We ran r2SCAN meta-GGA on CeIrPH [P4/nmm, #129] and found that its largest local moment is 0.88 μB, its saturation magnetisation μ_0M_s is 0.00 T, its spin polarization ratio at the Fermi energy (absolute value) is 0.00 % and its energy advantage of parallel spin alignment over the best alternative arrangement is -15 meV per magnetic atom.

When Mn₂FeSi [F4̄3m, #216] is calculated with DFT (PBEsol), the largest local moment is 2.04 μB, the saturation magnetisation μ_0M_s is 0.00 T, the spin polarization ratio at the Fermi energy (absolute value) is 0.00 % and the energy advantage of parallel spin alignment over the best alternative arrangement is -32 meV per magnetic atom.

We ran r²SCAN+rVV10 on Ga₁₁CrSe₃₀ [P1, #1] (remark: the magnetic order is undecided) and found that its largest local moment is 2.84 μB, its saturation magnetisation μ_0M_s is 0.03 T and its energy advantage of parallel spin alignment over the best alternative arrangement is 0.0 meV per magnetic atom.

We ran r2SCAN meta-GGA on Ba₃CoO₅ [Pnma, #62] and found that its largest local moment is 2.87 μB, its saturation magnetisation μ_0M_s is 0.00 T and its energy advantage of parallel spin alignment over the best alternative arrangement is -8 meV per magnetic atom.

When Bi11In20OsSe48 [P1] is calculated with r²SCAN+rVV10 (remark: the magnetic order is undecided), the largest local moment is 0.52 μB, the saturation magnetisation μ_0M_s is 0.00 T and the energy advantage of parallel spin alignment over the best alternative arrangement is -1 meV per magnetic atom.

When SrFe₂O₆ [P3̄1m, #162] is calculated with r2SCAN meta-GGA, the largest local moment is 2.30 μB, the saturation magnetisation μ_0M_s is 0.00 T and the energy advantage of parallel spin alignment over the best alternative arrangement is -105 meV per magnetic atom.

We ran r2SCAN meta-GGA on Co₂VSe₃ [P2₁/m, #11] (remark: the magnetic order is undecided) and found that its largest local moment is 2.12 μB, its saturation magnetisation μ_0M_s is 0.00 T and its spin polarization ratio at the Fermi energy (absolute value) is 0.00 %.

When Pd₈Pt₇WF₄₈ [R3̄, #148] is calculated with r²SCAN0 (remark: the magnetic order is undecided), the largest local moment is 1.52 μB and the saturation magnetisation μ_0M_s is 0.19 T.

When NiV3O8 [P1] is calculated with r²SCAN+U (remark: the magnetic order is undecided), the largest local moment is 1.66 μB, the saturation magnetisation μ_0M_s is 0.26 T and the energy advantage of parallel spin alignment over the best alternative arrangement is 0.0 meV per magnetic atom.

We ran r2SCAN meta-GGA on MgVSi₂O₆ [C2/c, #15] and found that its largest local moment is 2.16 μB, its saturation magnetisation μ_0M_s is 0.00 T and its energy advantage of parallel spin alignment over the best alternative arrangement is -164 meV per magnetic atom.

We ran r²SCAN+rVV10 on Bi₂₄ReTe₂₃Se₂₄ [P1, #1] and found that its largest local moment is 1.41 μB, its saturation magnetisation μ_0M_s is 0.00 T, its spin polarization ratio at the Fermi energy (absolute value) is 0.00 % and its energy advantage of parallel spin alignment over the best alternative arrangement is -2 meV per magnetic atom.

We ran r2SCAN meta-GGA on Li24Nb7WO28 [P1] and found that its largest local moment is 0.23 μB, its saturation magnetisation μ_0M_s is 0.00 T and its energy advantage of parallel spin alignment over the best alternative arrangement is -1 meV per magnetic atom.